First-principles data

amorphous phase of HfSiO4, reaction Hf-O + NH3 → Hf-NH2 + H-O of one molecule with one Hf-O bond, one representative bond of length 2.11 Å between the attacked Hf (bound to 6 O) and the departing O (bound to 1 Si and 2 Hf, at 92° and 135° to the bond) by r2SCAN+rVV10 (remark: this method missed its lab check on reaction energies; a learned potential made the glass; other bonds change too; the search is unsure in glasses with a metal; the attacked bond doesn't fully break) → reaction energy (from the free gas and the empty glass, negative if favourable) 1.27 eV
bare Si(100), with buckled dimers (p(2×2)), etch step (*Si)2(*SiI)SiI → the surface without it + SiI2(g) (SiI2 leaving, with its neighbour's I; once the site has reacted with 1 I2), 1.18 nm² cell by HSE06-D3(BJ)//r2SCAN+rVV10 (remark: not checked against measurements; for the first to leave a perfect terrace; it's only for a move to another site) → reaction energy (to the adsorbed products, before desorption) 3.15 eV